| Formula | System | Functional | Remark | Result |
|---|---|---|---|---|
| amorphous In-Zn oxide (In:Zn = 5:1) | O atom (bonded to 3 In and 1 Zn; 2.85 Å from the defect) at an O vacancy holding one H (charge +1; as H on metal; the missing O was bonded to 2 In and 1 Zn; nearest metals Zn at 1.9 Å, In at 2.2 Å, In at 2.5 Å, Zn at 3.2 Å and In at 3.2 Å) | r2SCAN meta-GGA | not checked against measurements; a learned potential made the glass; without the cell's charged background, about 0.2 eV higher per unit of positive charge; with the core hole its sign may differ | O 1s binding energy shift in the initial-state approximation, relative to the O mean in the pristine film 0.39 eV; O 1s BE shift (initial state only, same atom, defective minus pristine) 0.05 eV |
| In-Ga-O in the amorphous phase (In:Ga at. ratio 2:1) | O atom (bonded to 3 In and 1 Ga; 3.02 Å from the defect) at interstitial H (charge -1; as a hydroxyl; nearest metals Ga at 2.4 Å, In at 2.5 Å, In at 2.7 Å, In at 2.9 Å and In at 3.0 Å) | r2SCAN meta-GGA | not checked against measurements; a learned potential made the glass; the structure isn't a minimum in HSE06; it may ionize in a larger cell; metals trap two of the electrons, and in HSE06 such forms are almost never as stable as charge +1; without the cell's charged background, about 0.2 eV higher per unit of positive charge; with the core hole its sign may differ | O 1s binding energy shift in the initial-state approximation, relative to the O mean in the pristine film -0.27 eV; O 1s BE shift (initial state only, same atom, defective minus pristine) -0.28 eV |
| Ga-Zn-O in the amorphous phase (Ga:Zn at. ratio 2:1) | O atom (bonded to 1 Ga and 2 Zn; 3.15 Å from the defect) at an O vacancy holding one H (charge +1; as H on metal; the missing O was bonded to 2 Ga and 1 Zn; nearest metals Ga at 1.7 Å, Zn at 3.0 Å, Ga at 3.0 Å, Ga at 3.2 Å and Ga at 3.5 Å) | r2SCAN meta-GGA | not checked against measurements; a learned potential made the glass; includes a lasting rearrangement of the glass; without the cell's charged background, about 0.2 eV higher per unit of positive charge; with the core hole its sign may differ | O 1s binding energy shift in the initial-state approximation, relative to the O mean in the pristine film -0.19 eV; O 1s BE shift (initial state only, same atom, defective minus pristine) 0.60 eV |
| amorphous In-Ga oxide (In:Ga = 3:1) | O atom (bonded to 3 In and 1 Ga; 3.03 Å from the defect) at an O vacancy (charge +2; the missing O was bonded to 2 In and 1 Ga; nearest metals Ga at 2.1 Å, In at 2.5 Å, In at 2.7 Å, In at 3.1 Å and In at 3.2 Å) | r2SCAN meta-GGA | not checked against measurements; a learned potential made the glass; without the cell's charged background, about 0.2 eV higher per unit of positive charge; with the core hole its sign may differ | O 1s binding energy shift in the initial-state approximation, relative to the O mean in the pristine film 0.40 eV; O 1s BE shift (initial state only, same atom, defective minus pristine) 0.18 eV |
| a-In–Ga–Zn–O with cation ratio In:Ga:Zn = 10:1:1 | O atom (bonded to 4 In; 3.00 Å from the defect) at interstitial H (charge -1; as a hydroxyl; nearest metals In at 2.7 Å, In at 2.8 Å, Zn at 2.9 Å, In at 3.2 Å and In at 3.3 Å) | r2SCAN meta-GGA | not checked against measurements; a learned potential made the glass; it may ionize in a larger cell; metals trap two of the electrons, and in HSE06 such forms are almost never as stable as charge +1; without the cell's charged background, about 0.2 eV higher per unit of positive charge; with the core hole its sign may differ | O 1s binding energy shift in the initial-state approximation, relative to the O mean in the pristine film -0.12 eV; O 1s BE shift (initial state only, same atom, defective minus pristine) -0.26 eV |
| amorphous In-Ga-Zn oxide (In:Ga:Zn = 2:1:3) | O atom (bonded to 3 In and 1 Zn; 3.59 Å from the defect) at interstitial H (charge -1; as a hydroxyl; nearest metals Zn at 2.5 Å, In at 2.7 Å, Zn at 2.7 Å, Zn at 2.8 Å and In at 3.1 Å) | r2SCAN meta-GGA | not checked against measurements; a learned potential made the glass; metals trap two of the electrons, and in HSE06 such forms are almost never as stable as charge +1; includes a lasting rearrangement of the glass; without the cell's charged background, about 0.2 eV higher per unit of positive charge; with the core hole its sign may differ | O 1s binding energy shift in the initial-state approximation, relative to the O mean in the pristine film -0.44 eV; O 1s BE shift (initial state only, same atom, defective minus pristine) 0.02 eV |
| In-Ga-O in the amorphous phase (In:Ga at. ratio 1:5) | O atom (bonded to 1 In and 2 Ga; 2.33 Å from the defect) at an O vacancy (charge +2; the missing O was bonded to 2 In and 2 Ga; nearest metals Ga at 1.7 Å, Ga at 2.2 Å, In at 2.5 Å, In at 2.9 Å and Ga at 3.1 Å) | r2SCAN meta-GGA | not checked against measurements; a learned potential made the glass; includes a lasting rearrangement of the glass; without the cell's charged background, about 0.2 eV higher per unit of positive charge; with the core hole its sign may differ | O 1s binding energy shift in the initial-state approximation, relative to the O mean in the pristine film 0.47 eV; O 1s BE shift (initial state only, same atom, defective minus pristine) 0.31 eV |
| In-Ga-O in the amorphous phase (In:Ga at. ratio 1:1) | O atom (bonded to 1 In and 2 Ga; 2.63 Å from the defect) at an O vacancy holding one H (charge +1; as H on metal; the missing O was bonded to 3 In and 1 Ga; nearest metals Ga at 1.9 Å, In at 2.3 Å, In at 2.6 Å, In at 2.7 Å and Ga at 3.6 Å) | r2SCAN meta-GGA | not checked against measurements; a learned potential made the glass; without the cell's charged background, about 0.2 eV higher per unit of positive charge; with the core hole its sign may differ | O 1s binding energy shift in the initial-state approximation, relative to the O mean in the pristine film 0.86 eV; O 1s BE shift (initial state only, same atom, defective minus pristine) 0.42 eV |
| amorphous In-Zn oxide (In:Zn = 1:3) | O atom (neighbours Zn at 1.95 Å (which has 4 O), Zn at 2.14 Å (5 O), In at 2.24 Å (5 O), In at 2.27 Å (6 O)), defect-free, quenched sample 6 | r2SCAN meta-GGA | not checked against measurements; a learned potential made the glass | O 1s binding energy shift in the initial-state approximation, relative to the O mean in the pristine film 0.15 eV |
| a-In–Ga–Zn–O with cation ratio In:Ga:Zn = 3:2:1 | O atom (bonded to 3 In and 1 Zn; 2.83 Å from the defect) at interstitial H (charge -1; as a hydroxyl; nearest metals Ga at 2.3 Å, In at 2.5 Å, Ga at 2.5 Å, In at 2.6 Å and In at 2.9 Å) | r2SCAN meta-GGA | not checked against measurements; a learned potential made the glass; metals trap two of the electrons, and in HSE06 such forms are almost never as stable as charge +1; includes a lasting rearrangement of the glass; without the cell's charged background, about 0.2 eV higher per unit of positive charge; with the core hole its sign may differ | O 1s binding energy shift in the initial-state approximation, relative to the O mean in the pristine film 0.32 eV; O 1s BE shift (initial state only, same atom, defective minus pristine) 0.07 eV |
| In-Zn-O in the amorphous phase (In:Zn at. ratio 1:1) | O atom (bonded to 2 In and 2 Zn; 3.53 Å from the defect) at an O vacancy holding one H (charge +1; as H on metal; the missing O was bonded to 1 In and 3 Zn; nearest metals In at 1.8 Å, Zn at 2.1 Å, Zn at 2.3 Å, Zn at 3.1 Å and Zn at 3.3 Å) | r2SCAN meta-GGA | not checked against measurements; a learned potential made the glass; includes a lasting rearrangement of the glass; without the cell's charged background, about 0.2 eV higher per unit of positive charge; with the core hole its sign may differ | O 1s binding energy shift in the initial-state approximation, relative to the O mean in the pristine film 0.65 eV; O 1s BE shift (initial state only, same atom, defective minus pristine) 0.23 eV |
| In-Ga-O in the amorphous phase (In:Ga at. ratio 1:2) | O atom (neighbours Ga at 1.78 Å (which has 4 O), Ga at 1.79 Å (4 O); 3.12 Å from the defect) at an O vacancy (charge +2; the missing O was bonded to 2 In and 1 Ga; nearest metals In at 2.2 Å, In at 2.3 Å, Ga at 2.8 Å, Ga at 3.3 Å and Ga at 3.5 Å) | r2SCAN meta-GGA | not checked against measurements; a learned potential made the glass; includes a lasting rearrangement of the glass; without the cell's charged background, about 0.2 eV higher per unit of positive charge; with the core hole its sign may differ | O 1s binding energy shift in the initial-state approximation, relative to the O mean in the pristine film -0.51 eV; O 1s BE shift (initial state only, same atom, defective minus pristine) -1.16 eV |
| Ga-Zn-O in the amorphous phase (Ga:Zn at. ratio 1:1) | O atom (bonded to 2 Ga and 2 Zn; 3.23 Å from the defect) at interstitial H (charge -1; as H on metal; nearest metals Zn at 1.7 Å, Zn at 1.7 Å, Zn at 3.2 Å, Ga at 3.3 Å and Ga at 3.3 Å) | r2SCAN meta-GGA | not checked against measurements; a learned potential made the glass; usually not the lowest form at this charge; without the cell's charged background, about 0.2 eV higher per unit of positive charge; with the core hole its sign may differ | O 1s binding energy shift in the initial-state approximation, relative to the O mean in the pristine film 0.41 eV; O 1s BE shift (initial state only, same atom, defective minus pristine) 0.05 eV |
| In-Zn-O in the amorphous phase (In:Zn at. ratio 2:1) | O atom (bonded to 3 In and 1 Zn; 2.94 Å from the defect) at an O vacancy holding one H (charge +1; as H on metal; the missing O was bonded to 3 In and 1 Zn; nearest metals In at 2.1 Å, In at 2.2 Å, In at 2.5 Å, Zn at 2.7 Å and In at 3.6 Å) | r2SCAN meta-GGA | not checked against measurements; a learned potential made the glass; includes a lasting rearrangement of the glass; without the cell's charged background, about 0.2 eV higher per unit of positive charge; with the core hole its sign may differ | O 1s binding energy shift in the initial-state approximation, relative to the O mean in the pristine film 0.01 eV; O 1s BE shift (initial state only, same atom, defective minus pristine) -0.14 eV |
| amorphous InGaZnO4 | O atom (bonded to 1 In, 1 Ga and 1 Zn; 2.48 Å from the defect) at interstitial H (charge -1; as H on metal; nearest metals In at 1.8 Å, In at 2.2 Å, Zn at 2.4 Å, Ga at 3.1 Å and Ga at 3.3 Å) | r2SCAN meta-GGA | not checked against measurements; a learned potential made the glass; usually not the lowest form at this charge; includes a lasting rearrangement of the glass; without the cell's charged background, about 0.2 eV higher per unit of positive charge; with the core hole its sign may differ | O 1s binding energy shift in the initial-state approximation, relative to the O mean in the pristine film -0.21 eV; O 1s BE shift (initial state only, same atom, defective minus pristine) -0.07 eV |
| am-Ga2O3 | O atom (bonded to 3 Ga; 3.86 Å from the defect) at interstitial H (charge +1; as a hydroxyl; nearest metals Ga at 2.3 Å, Ga at 2.4 Å, Ga at 2.4 Å, Ga at 2.5 Å and Ga at 2.9 Å) | r2SCAN meta-GGA | not checked against measurements; a learned potential made the glass; without the cell's charged background, about 0.2 eV higher per unit of positive charge; with the core hole its sign may differ | O 1s binding energy shift in the initial-state approximation, relative to the O mean in the pristine film 0.60 eV; O 1s BE shift (initial state only, same atom, defective minus pristine) 0.24 eV |